DFT results

1. Mo2PtB2 in Immm: LDA (remark: doubtful: it includes the strain energy of another functional's geometry) formation energy per atom -0.40 eV per atom
2. rhombohedral NaSc2BiO6 in No. 146: LAK effective mass of electrons 0.71 mₑ
3. hexagonal YNiGa in No. 187: r²SCAN volume 18.6 Å3/atom
4. orthorhombic ScTiAu2 in No. 51: HSE06 (remark: doubtful: the cell isn't fully relaxed) magnetization M 0.42 Bohr magnetons per atom
5. tetragonal Hf2GeN4 in No. 122: PBEsol average ε∞ 7.787, n_avg (long-wavelength limit, mean over directions) 2.791, double refraction (ne − no) 0.115
6. orthorhombic B3N2P in No. 44, (100) in-plane biaxial strain of -1%: PBEsol volume 7.5 Å3/atom
7. tetragonal NaBeAs in No. 129: r²SCAN static relative permittivity 12.7
8. tetragonal Nb2AlMo in No. 123: r²SCAN bulk resistivity at room temperature 37.2 μΩ-cm
9. tetragonal LaAgMgCd4 in No. 123: r²SCAN average DOS within approximately ±0.2 eV of the Fermi level 0.666 states/eV per atom
10. orthorhombic Mn3Mo in No. 71, (001) in-plane biaxial strain of -1.6%: PBEsol average DOS within approximately ±0.2 eV of the Fermi level 1.446 states/eV per atom, average Fermi velocity 2.352 10⁵ m/s, spin polarization near the Fermi level 48.82 %, maximum site-projected spin moment 1.470 Bohr magnetons, elastic strain energy 7.624 meV/atom, average in-plane stress (tensile positive) -6.098 GPa
11. tetragonal Rb4Li4TeSe3 in No. 107: r²SCAN (remark: doubtful) harmonic average of the effective mass of holes over crystal directions 0.950 mₑ
12. cubic Mn2CoSi in No. 216, in the Mn2RuSi lattice: HSE06 computed energy band gap 0.00 eV
13. Ni3In2Ge in P6/mmm, -2.4% biaxial strain in the (11-20) plane: PET-MAD-S 1.6 (machine-learned potential) (remark: without LO-TO splitting) ω_max(Γ) 308 cm-1
14. orthorhombic TaNi2 in No. 65: AM05 computed energy band gap 0.00 eV
15. cubic InRhPdZn in No. 216: RPA@r2SCAN formation energy per atom -0.56 eV per atom
16. 27R-SiC in R3m, +1.6% biaxial strain in the (0001) plane: PBEsol static relative permittivity 10.8 [experiment: unstrained SiC (α, P63mc): static permittivity = 9.7 (298 K, DC)]
17. tetragonal B2AsP in No. 115, m/n superlattice, m = 1, n = 1: BLYP static relative permittivity 9.3
18. trigonal SnSi4C5 in No. 156: GFN1-xTB (tight binding) computed Eg^dir 2.563 eV
19. K2Li2Cd2Se3S in C2: r2SCAN+D3(BJ) formation energy per atom -1.22 eV per atom
20. tetragonal SrAgPt2Sn in No. 119, in the SrMgPt2Sn lattice: PBEsol (ρλ)_c 15.44 10⁻¹⁶ Ω m²
21. tetragonal Ge3Si5 in No. 115, (110) in-plane biaxial strain of +1.2%: r²SCAN volume 21.3 Å3/atom
22. orthorhombic Ca3SeTe2 in No. 71: vdW-DF3-opt2 computed energy band gap 1.43 eV
23. cubic Sc3WO in No. 221: HSE06 average DOS within approximately ±0.2 eV of the Fermi level 0.513 states/eV per atom
24. rhombohedral BaPd2Au in No. 166: HSE06 (remark: doubtful: it includes the strain energy of another functional's geometry) formation energy per atom -0.63 eV per atom
25. hexagonal ZrTa2GaC2 in No. 186: MACE-MPA-0 (machine-learned potential) formation energy per atom -0.66 eV per atom
26. orthorhombic LaNi4Sn in No. 65: PBEsol crystallographic density Dx 8.787 g/cm3, mean distance to the closest neighbouring atom 2.539 Å, a-axis lattice constant 5.144 Å, cell length b 8.829 Å, unit cell dimension c 4.097 Å, average nearest-neighbor distance at the 18-coordinate La site 3.172 Å
27. Hf2CN in I41/amd: r²SCAN phonon-induced electrical resistivity parallel to the basal plane at 300 K 10.29 μΩ-cm, phonon-limited electrical resistivity ρc at 300 K 16.55 μΩ-cm, electron-phonon coupling parameter 0.408, electronic mean free path ℓ at 300 K 10.61 nm
28. InSnCu4 in F-43m, on the lattice of InNbCu4: r²SCAN (remark: without LO-TO splitting) ω_max(Γ) 322 cm-1
29. trigonal Ca2CoO3 in No. 164: rigid-ion Morse (force field) G_Hill 58.65 GPa, VRH Young's modulus 152.5 GPa, C11 183.7 GPa, C12 99.60 GPa, C13 90.15 GPa, C33 219.5 GPa
30. orthorhombic Zn5STe4 in No. 44: DSH computed Eg^dir 2.286 eV
31. Cs3P in P6/mmm: PBEsol formation energy per atom -0.11 eV per atom
32. chalcopyrite MgSiN2, under an applied pressure of 5 GPa: G0W0+BSE n at 589 nm including e–h interaction 2.092